Computed values

crystal & symmetry & case & functional & result \\
\hline
hexagonal Mo$_{3}$B$_{2}$S$_{9}$ & No. 189 & - & r2SCAN+rVV10 & K$_{0}$ 48 GPa \\
monoclinic Hf$_{2}$N$_{3}$H$_{2}$ & No. 12 & (010) surface plane & r2SCAN+D4 & surface energy per unit area 0.97 J/m^2 \\
tetragonal MgGaAlTe$_{4}$ & No. 82 & - & derived from HSE06, and from the study of doping limits (r2SCAN+rVV10, against HSE06's band edges) & energy difference between the n-type and p-type doping limits 0.84 eV \\
tetragonal Ni$_{2}$Ir$_{3}$Ga$_{3}$ & No. 123 & (104) surface plane, slab: large & r2SCAN & H$_{2}$O adsorption energy (r2SCAN) -0.47 eV; NH$_{3}$ adsorption energy (r2SCAN) -1.20 eV; H$_{2}$O adsorption energy minus NH$_{3}$ adsorption energy with the r2SCAN meta-GGA functional 0.73 eV \\
tetragonal Sc$_{3}$Rh$_{5}$B$_{2}$ & No. 127 & - & r2SCAN & ρ 8.08 g cm⁻³; atomization energy per atom 6.09 eV per atom; N(E$_{F}$) 0.356 per eV per atom \\
orthorhombic Al$_{3}$SbTe$_{2}$Se & No. 36 & - & HSE06 & theoretical minimum direct band gap 2.24 eV; theoretical E$_{gap}$ with SO coupling 2.03 eV \\
Ba3HfO5 & I-42m & - & r2SCAN & net magnetic moment μ 0.00 μB per atom \\
orthorhombic Rb$_{4}$KCuO$_{3}$ & No. 71 & - & r2SCAN+rVV10 & heat of formation -1.13 eV per atom \\
trigonal Ba$_{8}$Ru$_{7}$O$_{24}$ & No. 156 & - & r2SCAN & K$_{0}$ 122 GPa \\
orthorhombic Cu$_{5}$Sb$_{2}$ & No. 72 & - & r2SCAN & average volume per atom 15.2 Å^3/atom \\
hexagonal TiNi$_{2}$Cu & No. 194 & - & r2SCAN & ρ 7.87 g cm⁻³; decomposition energy (negative if stable) 358 meV per atom; atomization energy per atom 4.46 eV per atom; N(E$_{F}$) 0.77 per eV per atom \\
AgBO2 & P21/c & - & r2SCAN & ρ 4.78 g cm⁻³; decomposition energy (negative if stable) 63 meV per atom; atomization energy per atom 5.31 eV per atom \\